According to DFT-HSE06, orthorhombic perovskite caesium calcium iodide(0 1 0) surface (top layer CsI, then I, from the bulk band edges) has an electron affinity of 0.8 eV.

At the DFT-HSE06 level, the (110) surface of Ca5Te3O14 [Cmce] (ending in Ca over half a plane of Ca2O2 and O, from the bulk band edges) shows an electron affinity of 2.7 eV.

At the DFT-HSE06 level, lithium zinc orthophosphate(0 1 0) surface [#33] (top layer O, then LiZnPO2, from the bulk band edges) shows an electron affinity of 2.5 eV.

According to r2SCAN+U, SrNiRuO6(0 2 1) surface [#5] (top layer O, then 2 O, from the bulk band edges) has an electron affinity of 6.3 eV.

At the DFT-r2SCAN level, the (0001) surface of K3(CO3)F [R-3c] (ending in half a plane of F over K3CO3, from the bulk band edges) shows an electron affinity of 0.0 eV.

At the DFT-r2SCAN level, Cu2Al2TeS3(0 0 1) surface [#5] (top layer Cu, then Te, from the bulk band edges) shows an electron affinity of 3.5 eV.

At the DFT-HSE06 level, FeAlF5(0 1 1) surface [#71] (top layer F, then Fe, from the bulk band edges) shows an electron affinity of 1.3 eV.

At the r2SCAN+U level, TiVF6(1 0 0) surface [#225] (top layer F, then TiVF4, from the bulk band edges) shows an electron affinity of 4.7 eV.